Calculated properties

r2SCAN+D3(BJ) run on In2SeS (P63mc) finished: volume per atom = 28.0 Å³/atom
DFT-HSE06 run on orthorhombic Cd3Hg2S4Te (100) (Imm2), 8.5 Å film finished: electron affinity χ = 4.26 eV
DFT-PBEsol run on SrNbB4 (Cmmm) finished: mean density of states in a window of roughly ±0.4 eV centred on EF = 0.278 states/eV per atom
DFT-HSE06 run on cubic Hg2Zn2OF6 (Fd-3m), neutral V(F), 44-atom cell, from the pure elements (remark: doubtful: it includes the strain energy of another functional's geometry) finished: formation enthalpy = 3.58 eV
DFT-r2SCAN run on In6GaP3As4 (R3m) finished: a-axis lattice constant = 4.214 Å, lattice constant c = 72.33 Å
DFT-r2SCAN run on rhombohedral Mo3Co3Al2 (R32) finished: a-axis lattice constant = 6.957 Å, lattice constant c = 7.578 Å, crystallographic density Dx = 8.135 g/cm³, mean NN distance = 2.427 Å, shortest interatomic distance = 2.383 Å
OFR2 run on BaPd6Ge4 (P-6m2) finished: mean density of states in a window of roughly ±0.4 eV centred on EF = 0.435 states/eV per atom
DFT-PBEsol run on hexagonal NbNi2Al (P63/mmc), neutral Ni(Nb), 32-atom cell, from the pure elements finished: formation enthalpy = 1.73 eV
DFT-r2SCAN run on AgCu2SbTe4 (I-42m), As substituting for Te, 1 in 20 finished: substitutional energy = 0.52 eV
HISS run on Y3NiCu2Al3 (P31m), neutral Al vacancy, 27-atom cell finished: mean density of states in a window of roughly ±0.4 eV centred on EF = 0.514 states/eV per atom
DFT-r2SCAN run on PdNiGeSi (Pmc21), (010) surface, 11.8 Å film finished: surface energy σ = 1.72 J m-2
r2SCAN+SOC run on hexagonal Ta4Nb3 (P6/mmm) finished: mean density of states in a window of roughly ±0.4 eV centred on EF = 0.907 states/eV per atom
TM run on triclinic Cd2ZnTe3 (P1), Al(Zn) (site 2 of 2), 1 in 4 (remark: doubtful: it includes the strain energy of another functional's geometry) finished: substitutional energy = 1.02 eV
SOGGA run on L12 MnPt3, Co(Mn), 1 in 8 finished: spin polarization ratio near the Fermi energy = 12.83 %, total spin moment per cell = 32.58 μ_B, maximum site-projected spin moment = 3.690 μ_B
DFT-r2SCAN run on monoclinic VPt4Pd2 (110) (C2/m), 7.0 Å film finished: electron work function = 5.08 eV
PBEsol+DMFT run on hexagonal ZrFeSb (P63mc) finished: largest persistent d-electron local moment in the paramagnet = 0.891 μ_B, highest instantaneous on-site magnetic moment of the d electrons = 1.882 μ_B, quasiparticle mass renormalisation = 1.960